LAK run on monoclinic GaAlIn4P4Sb2 [Cm] (remark: doubtful: it includes the strain energy of another functional's geometry) finished: formation energy per atom = -0.4 eV per atom
r²SCAN run on orthorhombic GaIn2Ba [Amm2] (remark: doubtful) finished: density of electronic states g(E) within roughly 0.2 eV on either side of the Fermi level = 0.385 states/eV per atom
GGA-PBEsol run on W3Mo [Fm-3m], neutral W vacancy (next to 8 W), 32-atom cell, Mo-rich (remark: doubtful) finished: E_form = 3.3 eV
r²SCAN run on orthorhombic IrTi [Cmcm] finished: formation energy per atom = -1.0 eV per atom
r²SCAN run on orthorhombic InMoO4 [Cmmm] finished: magnetic moment = 0.2 Bohr magnetons per atom
r²SCAN run on monoclinic Al5Cu4Co(100) surface [C2/m], 5.0 Å film finished: density of electronic states g(E) within roughly 0.2 eV on either side of the Fermi level = 0.502 states/eV per atom
HSE06 run on hexagonal AgGdSi [P-62m] finished: magnetic moment = 2.4 Bohr magnetons per atom
SOGGA run on tetragonal GaRh2CaSi(100) surface [P4/nmm], 8.2 Å film (remark: doubtful: it includes the strain energy of another functional's geometry) finished: surface energy = 1.6 J/m^2
MACE-MPA-0 (machine-learned potential) run on NbIrNi4 [F-43m], neutral Nb vacancy, 24-atom cell, from the pure elements finished: E_form = 5.0 eV
BLYP run on monoclinic Sn2Si5GeC2 [Cm] finished: density of electronic states g(E) within roughly 0.4 eV on either side of the Fermi level = 0.251 states/eV per atom
rev-vdW-DF2 run on monoclinic Bi2Ba2O2Te3 [C2/m], neutral Te self-interstitial, 27-atom cell, from the pure elements (remark: doubtful: it includes the strain energy of another functional's geometry) finished: E_form = 2.1 eV
HSE06 run on tetragonal BiBaLi(100) surface [P4/nmm], 12.4 Å film finished: CBM depth below vacuum = 1.9 eV
PET-OMAD-S (machine-learned potential) run on monoclinic Sn5MgTe6 [C2/m] finished: B0 = 39 GPa
HSEsol run on tetragonal Al5NiCo4(110) surface [P4/mmm], 8.0 Å film finished: electron work function = 4.8 eV
HSE06 run on tetragonal CuAg2PTe4 [I-4], neutral Ag monovacancy (site 2 of 2), 32-atom cell, from the pure elements finished: E_form = 0.9 eV
MACE-MPA-0+D3(BJ) (machine-learned potential) run on monoclinic AsSeCl [P21/m] finished: Hill shear modulus = 8.45 GPa, VRH-averaged elastic modulus E = 22.30 GPa, polycrystalline Poisson's ratio ν (Hill average) = 0.319